Calculated properties

Formula, Symmetry, System, experimental value, Theory, Remark, Result
Rb5NaO2Te, P4/mmm, -, -, r²SCAN, -, cell volume per atom 35.7 Å^3/atom
Cd2Hg2ZnS5, R3m, +0.75% biaxial strain in the (0001) plane, -, PBEsol, -, calculated Eg 0.19 eV
ZnHfO3, R3c, -, -, r²SCAN+D3(BJ), -, enthalpy of formation -2.89 eV per atom
GaIn4As3Sb2, R3m, -, -, PET-OMat-S (machine-learned potential), -, c44 20.25 GPa; isotropic Poisson ratio (VRH) 0.278; empirically predicted hardness HV 3.461 GPa; longitudinal sound speed in the polycrystalline material 3.738 km s⁻¹; aggregate shear-wave velocity VS 2.074 km s⁻¹; elastic-constant Debye temperature TD 218.8 K
Ru5Al2, R-3m, -, -, SevenNet-0 (machine-learned potential), without LO-TO splitting, ω_max(Γ) 321 cm-1
In5NAs4, Imm2, -, -, r²SCAN, -, DOS within ~0.2 eV of EF 0.021 states/eV per atom
Al4BNAs4, R3m, -, -, HSE06, -, effective mass of electrons 0.15 m_0
Mg4LaCd, P4/mmm, -, -, HISS, -, lowest ω_opt(Γ) (< 0 if imaginary) 63.18 cm-1
K2GeCl6, I4/m, +1.5% shear strain between [100] and [001], -, PBEsol, -, E_strain 0.116 meV per atom; τ 0.102 GPa
Be3MgCd2Se6, C2, -, -, r²SCAN, -, calculated Eg 2.47 eV
HgSc4As4Se, R3m, +3% uniaxial strain along [11-20], -, HSE06, -, calculated Eg 2.08 eV
marcasite-type ruthenium dinitride, -, -, -, PBEsol, -, cell volume per atom 8.8 Å^3/atom
hcp cobalt, -, +3% shear strain between [1-100] and [0001], -, PBEsol, -, average nearest-neighbor distance 2.406 Å; minimum first-shell distance around Co 2.406 Å; longest Co bond length in the first coordination shell 2.476 Å
LaIrZn, P-6m2, +1.6% uniaxial strain along [1-100], -, PBEsol, without LO-TO splitting, ω_max(Γ) 226 cm-1
Pd6In3Hf2Ga, Cmmm, -, -, r²SCAN, -, DOS within ~0.4 eV of EF 0.343 states/eV per atom; highest Γ-point phonon frequency of the simulation cell 173.9 cm-1; ΔE_mix vs. P4/mmm Pd2InHf and P4/mmm Pd2InGa -16.61 meV per atom
BaCaIr2Ge6, Amm2, -, -, r²SCAN, -, lowest ω_opt(Γ) (< 0 if imaginary) 77.07 cm-1
Ba2LiAuAs2, P-6m2, -, -, SevenNet-0 (machine-learned potential), -, enthalpy of formation -1.00 eV per atom
B4P3Sb, P3m1, -, -, PBEsol, -, calculated Eg 0.00 eV
Be3CdZn2Se6, P3m1, -, -, evGW0@PBEsol, -, calculated Eg 2.49 eV
HfNb2MoC4, P2/m, -, -, r²SCAN+SOC, -, cell volume per atom 11.3 Å^3/atom
NbInPb, Cmcm, -, -, PBEsol, -, elastic-constant Debye temperature TD 262.3 K
L12 Au3Cu, -, -2% biaxial strain in the (110) plane, -, PET-MAD-S 1.6 (machine-learned potential), -, "E_strain 5.484 meV per atom; average in-plane normal stress (+ tensile, − compressive) -2.558 GPa"
PtSnS2Se2, Pm, at 6 GPa, -, r²SCAN+D3(BJ), -, "calculated direct gap Eg,dir 0.454 eV"
TaVPt2Al2, P-4m2, -, -, HSEsol+SOC, -, "calculated direct gap Eg,dir 0.618 eV; hole conductivity effective mass (directional harmonic mean) 0.236 m_0"
MgAl2SiO6, R-3, -, -, SCAN+rVV10, -, hole conductivity effective mass (directional harmonic mean) 1.921 m_0
Hf2CSn MAX phase, P63/mmc, +2.25% shear strain between [1-100] and [0001], -, PET-OMat-S (machine-learned potential), -, E_strain 2.652 meV per atom; τ 2.140 GPa
monoclinic gallium(III) sulfide, Cc, -1.5% uniaxial strain along [010], unstrained Ga2S3 (Cc): band gap 2.8 eV, M11, -, calculated Eg 7.83 eV
Cs2I5Cl, R-3m, -, -, r²SCAN, -, cell volume per atom 46.7 Å^3/atom
Cd4Hg2S4TeSe, P1, +3% biaxial strain in the (001) plane, -, LDA, -, cell volume per atom 27.2 Å^3/atom
rutile titanium dioxide, P4_2/mnm, +5.4% shear strain between [110] and [001], "unstrained TiO2 (rutile, P42/mnm): electronic permittivity 7.33 (low temperature), refractive index 2.903 (at 589 nm, higher of two principal indices)", r²SCAN, -, mean high-frequency relative permittivity 7.022; n∞ (orientational average) 2.650
Mo4SSe7, P3m1, -, -, rVV10, -, cell volume per atom 20.9 Å^3/atom
W2IrNi, Pmm2, +1.5% uniaxial strain along [100], -, HSE12s, -, cell volume per atom 14.0 Å^3/atom